Computed values

r2SCAN run on fcc Cu Σ13 (431)[-111] symmetric tilt grain boundary containing O, solute coverage of one atom per 0.98 nm² (remark: not checked against measurements) finished: free-surface segregation energy from an interstitial site in bulk Cu (negative if bound) (solute left where the cleavage finds it) = -1.75 eV